Simulation summary

## 4H-silicon carbide (P6₃mc, #186), germanium-for-silicon substitution paired with a boron-for-carbon substitution, 4H polytype, charge 0, spin 1/2, on the hexagonal site of Si and the quasi-cubic site of C, about C1 symmetry, nucleus: Si with 3 C at 1.87 to 1.90 Å and 1 B at 1.98 Å, 1.98 Å from the atom with the most spin
HSE06 hybrid DFT results
remark: the isotropic part lacks core polarization
Si-29 contact hyperfine constant: -21.2 MHz
²⁹Si dipolar hyperfine coupling T (A∥ = a_iso + 2T): -19.5 MHz